AgCu<sub>2</sub>I<sub>4</sub> (space group P-42m), under biaxial strain of +2.4% in the (001) plane, other dimensions fixed
functional: PET-MAD-S 1.6 (machine-learned potential)
strain energy: 5.518 meV per atom
avg. in-plane stress (+ = tension): 1.073 GPa

Mg<sub>2</sub>HgZnTe<sub>4</sub> (space group Pmm2), +1.6% isotropic strain within the (100) plane
functional: r2SCAN meta-GGA
strain energy: 3.766 meV per atom
avg. in-plane stress (+ = tension): 1.139 GPa

beta-gallium sesquiselenide, +3% isotropic strain within the (010) plane
functional: DFT (PBEsol)
strain energy: 10.70 meV per atom
avg. in-plane stress (+ = tension): 2.231 GPa

ScIn<sub>2</sub>N<sub>3</sub> (space group P3m1), -2% isotropic strain within the (0001) plane
functional: r2SCAN meta-GGA
strain energy: 11.58 meV per atom
avg. in-plane stress (+ = tension): -5.971 GPa

wurtzite GaAs (space group P63mc), +2.25% shear strain between [0001] and [11-20]
functional: bond-order (force field)
strain energy: 1.356 meV per atom
shear stress: 0.841 GPa

MgZn<sub>5</sub>S<sub>4</sub>Se<sub>2</sub> (space group P3m1), +2% isotropic strain within the (0001) plane
functional: optPBE-vdW
strain energy: 6.239 meV per atom
avg. in-plane stress (+ = tension): 2.289 GPa

K2NiF4-type Ba<sub>2</sub>ZrO<sub>4</sub>, -4.5% isotropic strain within the (001) plane
functional: rVV10
strain energy: 59.82 meV per atom
avg. in-plane stress (+ = tension): -13.42 GPa

Li2InAlSeS3 (space group P1), -0.8% biaxial strain in the (001) plane
functional: DFT (PBEsol)
strain energy: 0.335 meV per atom
avg. in-plane stress (+ = tension): -0.313 GPa